| Crystal | Space group | System | Method | Result |
|---|---|---|---|---|
| hexagonal Sn3Ti5 | P6_3/mcm, No. 193 | Zr_Ti (15-fold site), site fraction 1/20 | HISS | density of states within about 0.4 eV of the Fermi level 0.447 states/eV per atom |
| tetragonal In5IrZr | P4/mmm, No. 123 | neutral V_Ir, calculated in a cell of 28 atoms | r²SCAN+SOC | density of states within about 0.4 eV of the Fermi level 0.416 states/eV per atom |
| La3TiPd12 | P4/mmm | Hf substituting for La (site 1 of 2), 1 in 6 | WC | density of states within about 0.4 eV of the Fermi level 0.261 states/eV per atom |
| hexagonal Ti4GeN3 | P6_3/mmc, No. 194 | C_N (site 1 of 2), with 16.7% carbon | r2SCAN meta-GGA | density of states within about 0.4 eV of the Fermi level 0.405 states/eV per atom |
| tetragonal NiFeZrSi2 | I-4m2, No. 119 | neutral Ni_Zr, calculated in a cell of 25 atoms | r²SCAN+SOC | density of states within about 0.4 eV of the Fermi level 0.572 states/eV per atom |
| cubic ZnAgCr4S8 | F-43m, No. 216 | vanadium at the chromium position, with 12.5% vanadium | DFT (PBEsol) | density of states within about 0.4 eV of the Fermi level 0.350 states/eV per atom; spin polarisation near the Fermi level 79.60 %; net spin moment of the cell 20.97 μB; largest spin moment on one atom 2.680 μB |
| rhombohedral AlCu5AgPt | R3m, No. 160 | Pb_Ag, site fraction 1/4 | r²SCAN+SOC | density of states within about 0.4 eV of the Fermi level 0.320 states/eV per atom |
| trigonal PtRh2 | P-3m1, No. 164 | Al_Pt, site fraction 1/9 | DFT (PBEsol) | density of states within about 0.4 eV of the Fermi level 1.339 states/eV per atom |
| Ca3Pd2Ag | P4/mmm | - | DFT-LDA | density of states within about 0.4 eV of the Fermi level 0.407 states/eV per atom |
| rhombohedral YB | R-3m, No. 166 | neutral Y_i, calculated in a cell of 28 atoms | r²SCAN+D3(BJ)-ATM | density of states within about 0.4 eV of the Fermi level 0.588 states/eV per atom |
| monoclinic Ta3Zr2C5 | C2/m, No. 12 | Ge_C (site 3 of 3), site fraction 1/15 | DFT-LDA | density of states within about 0.4 eV of the Fermi level 0.296 states/eV per atom |
| FeIn2Se4 | I-42m | - | DFT (PBEsol) | density of states within about 0.4 eV of the Fermi level 0.381 states/eV per atom; spin polarisation near the Fermi level -93.80 %; largest spin moment on one atom 3.180 μB |
| tetragonal Au2ZrHfGe4 | P4mm, No. 99 | - | r2SCAN meta-GGA | density of states within about 0.4 eV of the Fermi level 0.399 states/eV per atom |
| hexagonal Al5Rh2 | P6_3/mmc, No. 194 | Zn_Rh (12-fold site), site fraction 1/8 | DFT (PBEsol) | density of states within about 0.4 eV of the Fermi level 0.264 states/eV per atom |
| Sn2Ge3 | C2 | - | DFT-LDA | density of states within about 0.4 eV of the Fermi level 0.056 states/eV per atom |
| trigonal PdTi6Sb2 | P31m, No. 157 | neutral V_Ti (13-fold site), calculated in a cell of 27 atoms | r2SCAN meta-GGA | density of states within about 0.4 eV of the Fermi level 0.964 states/eV per atom |
| tetragonal Ni9PtCo2 | P4/mmm, No. 123 | Cu_Ni (site 1 of 4), with 11.1% copper | r2SCAN meta-GGA | density of states within about 0.4 eV of the Fermi level 1.087 states/eV per atom; spin polarisation near the Fermi level -69.59 %; net spin moment of the cell 9.597 μB; largest spin moment on one atom 1.976 μB |
| RuNbO4 | P-421m | Se substituting for O (next to 1 Nb and 2 Ru), 1 in 16 | DFT (PBEsol) | density of states within about 0.4 eV of the Fermi level 0.352 states/eV per atom |
| hexagonal Fe5Si3 | P6_3/mcm, No. 193 | Ni_Si, site fraction 1/12 | DFT (PBEsol) | density of states within about 0.4 eV of the Fermi level 0.892 states/eV per atom; spin polarisation near the Fermi level -33.90 %; net spin moment of the cell 32.34 μB; largest spin moment on one atom 2.248 μB |
| monoclinic Ru5Nb3Ta2 | P2/m, No. 10 | - | r2SCAN meta-GGA | density of states within about 0.4 eV of the Fermi level 0.559 states/eV per atom |
| Ti2NiB2 | P4/mbm | Mn substituting for Ni, 1 in 8 | r2SCAN meta-GGA | density of states within about 0.4 eV of the Fermi level 0.576 states/eV per atom |
| tetragonal Ru4LaB4 | P4_2/n, No. 86 | - | r²SCAN+SOC | density of states within about 0.4 eV of the Fermi level 0.504 states/eV per atom |
| monoclinic Zn2Pt7Ca3 | C2/m, No. 12 | neutral V_Pt (7-fold site), calculated in a cell of 36 atoms | HISS | density of states within about 0.4 eV of the Fermi level 0.349 states/eV per atom |
| rhombohedral NiSrSi2 | R3m, No. 160 | - | DFT (PBEsol) | density of states within about 0.4 eV of the Fermi level 0.377 states/eV per atom |